{"compound": "non-crystalline Ga-Zn oxide of metal composition Ga:Zn = 1:2", "system": "O atom (bonded to 1 Ga and 3 Zn; 3.18 Å from the defect) at an O vacancy with one H 3.9 Å away (charge -1; as H on metal; the missing O was bonded to 4 Zn; the metals nearest to the vacant site are Zn at 1.6 Å, Zn at 1.8 Å, Zn at 1.9 Å, Zn at 2.1 Å and Zn at 2.9 Å)", "method": "r²SCAN", "remark": "such values missed their lab check; a learned potential made the glass; it may ionize in a larger cell; metals trap two of the electrons, and in HSE06 such forms are almost never as stable as charge +1; the sign means little, as η is near 1", "¹⁷O C_Q [MHz]": 3.18, "asymmetry parameter of the nuclear quadrupole interaction": 0.92}
{"compound": "Nb", "space_group": "#229", "system": "point defect Ir_i", "method": "r²SCAN", "Bader charge on Ir [e]": -1.89, "atomic magnetic moment of iridium [Bohr magnetons]": 0, "defect relaxation volume [Å³]": 24.7, "nearest Ir–Nb separation [Å]": 2.36}
{"compound": "Si–Si scission of Si(SiH3)(OH)2-SiH3 (a cluster representing silicon) by HF in combination with HCl in aqueous medium", "system": "3 further explicit waters, etchant at 1 mol/L, its parts already together, associative path", "method": "PBE0-D3(BJ)/SMD//B3LYP-D4", "remark": "this method missed its lab check", "complexation free energy at 25 °C (reactant complex minus separated reactants) [kJ mol⁻¹]": 8.8}
{"compound": "theta-TaN(0001) terminated by Ta", "system": "ordered monolayer of the amine C10H6F17N (R-NH2 → RNH2*, R = 1H,1H,2H,2H-perfluorodecyl), 3.84 molecules per nm², 2 per cell", "method": "BEEF-vdW on rev-vdW-DF2 geometries", "remark": "not checked against measurements", "work function of the surface without the monolayer [eV]": 5.25}
{"compound": "the reaction Ir(acac)(CO)2* → Ir(acac)(CO)* + CO* on Ir(211) precovered with 2.2 B per nm²", "system": "1.82 nm² cell, acac: acetylacetonate", "method": "rev-vdW-DF2", "remark": "this method missed its lab check on clean surfaces' barriers", "reaction barrier measured from the adsorbed reactant [eV]": 0.20, "transition-state energy relative to the gas-phase reactant [eV]": -3.32}
{"compound": "bilayer of GaSe-type Ga2SSe (Se-Ga-Ga-S from the bottom) on HfS2 sliding from AbC AccA to AbC BaaB stacking", "system": "sites lettered from the bottom, anions in capitals, strained to a common lattice", "method": "HSE06-D3(BJ) on r2SCAN+rVV10 geometries", "remark": "not checked against measurements", "change in the electrostatic potential step (top vacuum minus bottom vacuum) [mV]": -43.4, "out-of-plane 2D switchable polarisation (magnitude of ΔPz/2) [pC/m]": 0.192}
{"compound": "hydroxylated bixbyite In2O3(111) with 3.4 bridging OH/nm²", "system": "reaction O-In(acac)2* + H2O → O-In(OH)(acac)* + Hacac (co-reactant's ligand exchange; following O-H* + In(acac)3 → O-In(acac)2* + Hacac; the grafted In is bonded to one O and one OH of the surface), 1.78 nm² cell", "method": "rev-vdW-DF2//r2SCAN+rVV10", "remark": "not checked against measurements", "E_ads of the unreacted molecule (negative = bound) [eV]": -1.11, "overall reaction energy, from separated reactants to separated products [eV]": 1.02, "reaction energy at the most stable site found, from separated reactants to separated products [eV]": 0.83, "ΔE_rxn from the separated reactants to the adsorbed products, prior to desorption [eV]": -0.23, "desorption energy of the gaseous product [eV]": 1.25}
{"compound": "reaction Co(CO)3(NO)* → Co(CO)3* + NO* on Al/Co-terminated CoAl(110) precovered with 3.3 C2H5 per nm²", "system": "0.91 nm² cell", "method": "r2SCAN+rVV10//rev-vdW-DF2", "remark": "the same calculation in rev-vdW-DF2 missed its lab check on clean surfaces' barriers; the energy of spin polarization is rev-vdW-DF2's; the barrier may be too high, as the path starts above the reactants' lowest state; the program warned about an electronic state; the slab's lower magnetic state isn't used", "reaction barrier measured from the adsorbed reactant [eV]": 1.14}
{"compound": "second transition state in the aqueous oxidation of the Si-Si bond of SiH(SiH3)2-SiH3 (a cluster model of silicon) by HO2⁻", "system": "4 further explicit waters, etchant at 1 mol/L, multistep oxidation; at this point: Si-O forms, Si-Si breaks, O-O breaks and H transfer", "method": "B3LYP-D4/C-PCM", "distance between the central Si and the leaving Si [Å]": 2.494, "magnitude of the imaginary wavenumber [cm^-1]": 512, "Si-O distance (forming bond) [Å]": 2.528, "∠(forming bond, bond to LG) [°]": 41}
{"compound": "monoclinic ZrO2", "system": "point defect Pd_Zr, charge +2, spin 1, about C1 symmetry, nucleus: Pd with 6 O at 1.94 to 2.10 Å, part of the defect, 1.99 Å from the atom with the most spin", "method": "DD-PBE0 on HSE06 geometries", "remark": "a lower, rearranged state exists", "spin-up minus spin-down electron count in the atom's Voronoi cell [electrons]": 0.073}
{"compound": "(10-14) MgCl2 surface", "system": "reaction Mg* + 2 Cl* + CNCH3(g) → Mg vacancy + MgCl2(CNCH3)(g) at a top Mg atom (originally bonded to 5 Cl), 1.56 nm² cell", "method": "r2SCAN+rVV10", "remark": "not checked against measurements", "net reaction energy per atom removed [eV]": 2.27}
{"compound": "reaction in which aqueous H2O2 retains its O–O bond while splitting the Ge–N bond of a GeF3-NH2 cluster mimicking an oxidized germanium nitride surface", "system": "3 further explicit waters, etchant at 1 mol/L, associative path", "method": "ωB97M-V/SMD//B3LYP-D4", "remark": "this method missed its lab check", "electronic energy of the fourth transition state relative to the separated reactants (Ge-O forms) [kJ/mol]": -94.9, "electronic energy change from the separate reactants to the fourth intermediate (adduct) [kJ mol⁻¹]": -138.0, "electronic energy of the fifth transition state relative to the separated reactants (Ge-N breaks and H transfer) [kJ/mol]": -49.2, "electronic energy change from the isolated reactants to the product complex [kJ mol⁻¹]": -131.2}
{"compound": "SiH3CH3* → SiH2CH3* + H* on NiSi(111) (Ni/Si-terminated) with 1.9 nm⁻² of preadsorbed N,N'-dimethylacetamidinate", "system": "1.54 nm² cell, Me-amd: N,N'-dimethylacetamidinate", "method": "harmonic transition-state theory on r2SCAN+rVV10//rev-vdW-DF2", "remark": "the same calculation in rev-vdW-DF2 missed its lab check on clean surfaces' barriers; the layer rearranges into a higher form than its reference, and a lower one may exist; the search may have missed a lower arrangement of the layer", "300 °C reverse rate constant per site at unit coverages, log10(k/s⁻¹)": -0.1}
{"compound": "HfO2 on In2O3 (both amorphous)", "system": "added N atom (bonded to 3 Hf at 2.12 to 2.24 Å and 1 In at 2.20 Å; at the interface) at an O vacancy with added N (charge -1; at the interface) in a stack", "method": "HSE", "remark": "one small model of the interface", "ground-state N partial charge from intrinsic atomic orbitals [e]": -0.94}
{"compound": "InGaZnO4 (space group R3m) doped with 1.4×10²¹ cm⁻³ As on 11.1% of the Ga sites", "system": "crystal with Ga and Zn in separate layers, periodic array of neutral dopants, at the undoped r2SCAN lattice, site symmetry m, no spin-orbit coupling", "method": "TASK on r2SCAN geometries", "remark": "not checked against measurements; another form is close in energy, and other methods may prefer it", "folding-corrected conduction band slope dE/dk relative to the undoped band's, at the energy one electron per dopant would fill up to": 0.90, "fraction of spectral weight remaining in the unfolded conduction band at the one-electron-per-dopant filling level [%]": 83, "As-derived fraction of the conduction band (CB) at the nominal Fermi level for one electron per impurity [%]": 3.2, "conduction-band character from the original atom on the dopant site before substitution, at the one-electron-per-dopant Fermi level [%]": 2.1}
{"compound": "hydroxylated (-111) surface of monoclinic HfO2 with 2.3 terminal OH/nm² and 2.3 bridging OH/nm²", "system": "band of the Al-C stretch of CH3 bonded to Al and Hf (mixed with the Al-O stretch of OH bonded to Al and Hf; one mode per cell) at the reacting site after the step O-H* + AlMe3 → O-AlMe2* + CH4, 1.3 nm² cell", "method": "GGA-PBEsol", "remark": "such values missed their lab check in r2SCAN+rVV10; the product may have lower forms", "harmonic frequency ω [cm^-1]": 512}
{"compound": "reaction Hf(N(CH3)2)3(NH2)(Cp)* + H* → Hf(N(CH3)2)2(NH2)(Cp)* + HN(CH3)2* on Hf/N-terminated HfN(100)", "method": "harmonic transition-state theory on r2SCAN+rVV10//rev-vdW-DF2", "remark": "the same calculation in rev-vdW-DF2 missed its lab check on barriers; a much lower path may exist", "log10 of the forward reaction rate per site in s⁻¹ at unit coverages and 200 °C": -9.0, "log10 of the forward reaction rate per site in s⁻¹ at unit coverages and 300 °C": -5.1, "log10 of the forward reaction rate per site in s⁻¹ at unit coverages and 400 °C": -2.4, "300 °C reverse rate constant per site at unit coverages, log10(k/s⁻¹)": -3.3}
{"compound": "AlH3(N(CH3)3) adsorbed on Al-terminated γ-TiAl(110) precovered with 6.6 I per nm²", "system": "1.37 nm² cell", "method": "rev-vdW-DF2", "remark": "this method missed its lab check on clean surfaces; the layer rearranges into a higher form than its reference, and a lower one may exist; it may split as it lands; may include a further rebuilding of the surface; it binds differently on the clean surface", "shift in adsorption energy vs. the clean surface (positive if weaker) [eV]": 0.90}
{"compound": "corundum (Al2O3)", "system": "point defect Hg_Al, charge +2, spin 1/2, about C1 symmetry, nucleus: O with 3 Al at 1.84 to 1.96 Å and 1 Hg at 2.10 Å, 4.22 Å from the atom with the most spin", "method": "HSE", "¹⁷O principal hyperfine coupling constant (smallest in magnitude) [MHz]": 3.65, "principal component of A(¹⁷O) with the second-largest magnitude [MHz]": 3.79, "oxygen-17 hyperfine interaction tensor eigenvalue farthest from zero [MHz]": -128, "A_iso^core(¹⁷O) [MHz]": 37.0}
{"compound": "partially F-terminated AlN(0001) (three F to every four top Al atoms)", "system": "surface Al atom (bonded to 3 N and F; 1.8 Å below the adsorbate-free surface's top heavy atom; Al-N 1.86 to 1.93 Å, Al-F 1.90 Å) beside intact adsorbed AlCl3, coverage 1.00 per nm²", "method": "r2SCAN ΔSCF on r2SCAN+rVV10 geometries", "remark": "its lab check passed, but had no case like this; the slab has an unscreened polarization field; partly dissociated, with a bond stretched by over 18%; at best metastable, as a reacted form is lower; a bond of the surface opens", "final-state contribution to the Al 2p3/2 core-level shift relative to the substrate peak [eV]": 0.29}
{"compound": "bond scission in Co(CO)3* to give Co(CO)2* and CO* on Si-terminated CoSi2(111) with a pre-existing Co adlayer of 2.7 atoms per nm²", "system": "1.12 nm² cell", "method": "harmonic transition-state theory on optB88-vdW//rev-vdW-DF2", "remark": "the same calculation in rev-vdW-DF2 missed its lab check on clean surfaces' barriers; the program warned about an electronic state", "300 °C reverse rate constant per site at unit coverages, log10(k/s⁻¹)": 9.8}
{"compound": "an O vacancy with added N near the interface of amorphous Al2O3 on bixbyite In2O3(001)", "system": "2.4 Å into the bixbyite In2O3 from interface 1", "method": "TASK", "remark": "one site in one model; a metastable level in HSE06; the defect moves or rebonds away from this site; includes a wider rearrangement of the stack; an unsure charge correction; the same calculation in HSE06 missed its lab check", "+4/+3 ionization level above the VBM of bixbyite In2O3 [eV]": 1.51}
{"compound": "atomic Cl adsorbed on Si-terminated NbSi2(10-12) precovered with 13.7 F per nm²", "system": "1.53 nm² cell", "method": "rev-vdW-DF2", "remark": "this method missed its lab check on clean surfaces; the surface itself rearranges; may include a further rebuilding of the surface", "E_ads (negative if bound) [eV]": -3.17, "shift in adsorption energy vs. the clean surface (positive if weaker) [eV]": 0.55}
{"compound": "LaF3(0001)", "system": "ligand transfer F* + Al(C2H5)3 → C2H5* + AlF(C2H5)2, which hands C2H5 to a top La atom (originally bonded to 9 F), 1.33 nm² cell", "method": "RPBE//r2SCAN+rVV10", "remark": "r2SCAN+rVV10 missed its lab check on barriers; a higher saddle may lie on the way; a lower path may exist", "energy barrier from the adsorbed state [eV]": 1.73, "TS energy relative to separated reactants [eV]": 1.73, "reverse reaction barrier with the products still adsorbed [eV]": 0.62, "max_(i<j) (Ej − Ei) along the reaction path, including desorption [eV]": 1.73}